First-principles data

Task: estimate the PBE0-D3(BJ)//ωB97X-D3(BJ) result for the gas-phase dissociation AcOnBu → CH3CH2CH2CH2O + CH3CO (parent molecule: butyl acetate) (remark: not checked against measurements).
Answer: bond dissociation energy at 0 K 4.09 eV

Task: estimate the transition-state theory on optB88-vdW//r2SCAN+rVV10 result for the reaction [C2H3O2]* + Hf(NEtMe)4 → NEtMe* + [C2H3O2]Hf(NEtMe)3 (Hf(NEtMe)4 = tetrakis(ethylmethylamido)hafnium) at a full inhibitor layer of acetic acid (bound by AcOH + NH2* → C2H3O2* + NH3; 4.3 per nm²) on a-Si3N4 with 4.3 NH2/nm² and 4.3 NH/nm² (at a gas pressure of 10 Pa, in a 1.16 nm² simulation cell) (remark: not checked against measurements; crowded by its periodic images; from a constrained structure, not a true saddle; its edge-sharing tetrahedra may be unusually reactive; one patch of a glass that a learned potential made; the slab has a lower form; with estimated vibrations).
Answer: common logarithm of the net per-site reaction rate in s⁻¹ at 150 °C, competition from other reactions ignored -25.7, common logarithm of the net per-site reaction rate in s⁻¹ at 250 °C, competition from other reactions ignored -22.1 and common logarithm of the net per-site reaction rate in s⁻¹ at 350 °C, competition from other reactions ignored -19.6

Task: estimate the harmonic transition-state theory on RPBE//rev-vdW-DF2 result for SiCl3I(a) → SiCl3(a) + I(a) on the Si-terminated (111) face of TiSi2, Strukturbericht C54.
Answer: log10(k_rev/s⁻¹) at 300 °C, per site at unit coverages 2.6 and log10 of the reaction probability per incident gas molecule at 300 °C -10.6

Task: estimate the spin-polarized r2SCAN+rVV10 on geometries relaxed without spin result for a (001)-oriented SrRuO3/P4mm-BaTiO3/SrRuO3 heterostructure with SrO-terminated electrodes under short-circuit boundary conditions (17 cation planes thick, ending in TiO2, cubic perovskite SrRuO3 strained to fit the film, abrupt single-domain model, with Zr in place of all the outermost cations at its top interface, polarized toward the top interface) (remark: the same calculation in HSE06 missed its lab check).
Answer: electron barrier Φ_e at the interface with negative bound polarization charge 1.21 eV, electron barrier Φ_e at the interface with positive bound polarization charge 0.62 eV, E_F − E_V at the interface that the polarisation points away from 1.01 eV and depth of the valence-band maximum below the electrode Fermi level (P toward the interface) 1.60 eV